Within DD-RSH-CAM, an interstitial Ta atom (Ta_i) in alpha-N4Si3 in P31c, no. 159 is found to have a shortest Ta–N bond length, q = -3 of 2.12 Å and a shortest Ta–N bond length, q = -5 of 2.22 Å.
the reaction Ti(CH3CH(CH3)O)2* → Ti(CH3CH(CH3)O)(CH3C(CH3)O)* + H* on Al-terminated Al3Ti(110) was studied in rev-vdW-DF2 (remark: this method puts whole depositions too far uphill; the program warned about an electronic state), where its reaction energy with each species adsorbed separately equals 0.65 eV.